Simulation summary

According to HSE, Pb<sub>3</sub>SSe<sub>2</sub> (space group Immm, No. 71) has a calculated energy gap of 0.72 eV.
At the DFT-LDA level, the (0001) surface plane of rhombohedral Sb (space group R-3m, No. 166) (t<sub>film</sub> = 7.4 Å) (remark: doubtful) shows a density of states N(E) averaged over approximately E<sub>F</sub> ± 0.2 eV of 0.089 states/eV per atom.
According to optB86b-vdW, the (100) surface of WMoGe2Si2 (space group C2/m) (12.0 Å film) has an E<sub>vac</sub> − E<sub>F</sub> of 4.58 eV.
At the GGA-PBEsol level, the (110) surface plane of AlAs (t<sub>film</sub> = 4.0 Å) shows a specific surface energy of 0.67 J/m^2.